| crystal | space group | theory | remark | result | expt. |
|---|---|---|---|---|---|
| Ru5PtAl6 | C2/m | DFT (PBEsol) | doubtful: it relaxed to a cell whose proportions differ from the given one's by over 8% | bulk modulus B_0 220 GPa | - |
| Pb3ZnSTeSe2 | Amm2, No. 38 | hybrid DFT (HSE06) | - | density 6.896 g/cm^3; mean nearest-neighbour distance 2.686 Å; unit-cell edge length a 4.342 Å; unit-cell edge length b 11.63 Å; c-axis length 9.580 Å; mean nearest-neighbour distance of Te 2.673 Å | - |
| Ti2Si5C7 | R3m, No. 160 | DFT (r2SCAN) | without LO-TO splitting | highest optical phonon frequency at Γ 905 1/cm | - |
| HfSe2 (hafnium(IV) selenide) | P21/c, No. 14 | DD-RSH-CAM | - | theoretical E_gap 1.2 eV | HfSe2 (1T): band gap 1.1 eV (indirect) |